Computed values

Formula, Space group, Theory, Result
C16H10N2OS, "P-1, triclinic", r²SCAN+rVV10, elastic constant C44 6.6 GPa; elastic constant C55 8.2 GPa; elastic constant C66 6.6 GPa; elastic constant C14 0.0 GPa; elastic constant C15 -5.8 GPa; elastic constant C16 3.6 GPa
BaMg4Sn8, "I4/mmm, tetragonal", r2SCAN, elastic constant C11 53.0 GPa; elastic constant C12 43.2 GPa; elastic constant C13 35.7 GPa; elastic constant C33 59.6 GPa; elastic constant C44 2.6 GPa; elastic constant C66 9.1 GPa